Simulation summary

formula	space group	case	measured	functional	remark	result
CoPt	P-3m1	-	CoPt (CuAuI type, P4/mmm): ordered moment = 1.6 μB (for Co, ordered)	BEEF-vdW	-	density of states within about 0.2 eV of the Fermi level 0.721 states/eV per atom; mean Fermi velocity 4.857 10⁵ m/s; spin polarisation near the Fermi level -48.20 %; largest spin moment on one atom 1.856 μB
Sr3PdCu	-	(010) film, about 8 Å thick (on the ordered crystal's own axes)	-	DFT (r2SCAN)	-	density of states within about 0.2 eV of the Fermi level 0.595 states/eV per atom
CuPt	No. 141	(001) surface plane, film thickness 9.5 Å	-	hybrid DFT (HSE06)	-	density of states within about 0.2 eV of the Fermi level 0.824 states/eV per atom
Si2V3	No. 127	(100) surface plane, film thickness 9.5 Å	-	DFT-LDA	-	density of states within about 0.2 eV of the Fermi level 0.856 states/eV per atom
Co5Cu	No. 187	(11-20) surface plane, film thickness 7.4 Å	-	hybrid DFT (HSE06)	doubtful: the run may have ended in a false, metastable or unconverged electronic or spin state	density of states within about 0.2 eV of the Fermi level 0.195 states/eV per atom; spin polarisation near the Fermi level 23.24 %; largest spin moment on one atom 2.208 μB
NbPt2	No. 71	(110) surface plane, film thickness 11.4 Å	-	DFT (PBEsol)	-	density of states within about 0.2 eV of the Fermi level 0.662 states/eV per atom
AuGe2In3Yb3	No. 189	(10-10) surface plane, film thickness 12.6 Å	-	DFT (r2SCAN)	doubtful	density of states within about 0.2 eV of the Fermi level 3.683 states/eV per atom
Al5Co2Ni2Ru	No. 38	-	-	DFT (r2SCAN)	-	density of states within about 0.2 eV of the Fermi level 0.314 states/eV per atom; spin polarisation near the Fermi level 24.80 %; largest spin moment on one atom 0.831 μB
OPdSc3	No. 140	(100) surface plane, film thickness 6.0 Å	-	hybrid DFT (HSE06)	-	density of states within about 0.2 eV of the Fermi level 0.580 states/eV per atom
CaPd2Sb	No. 62	(100) surface plane, film thickness 11.3 Å	-	DFT-LDA	-	density of states within about 0.2 eV of the Fermi level 0.566 states/eV per atom
AlRh2Ti	No. 139	(100) surface plane, film thickness 6.2 Å	-	hybrid DFT (HSE06)	-	density of states within about 0.2 eV of the Fermi level 0.688 states/eV per atom
Ir3Rh3Pt	R-3	(0001) surface, 8.8 Å film	-	BEEF-vdW	-	density of states within about 0.2 eV of the Fermi level 1.354 states/eV per atom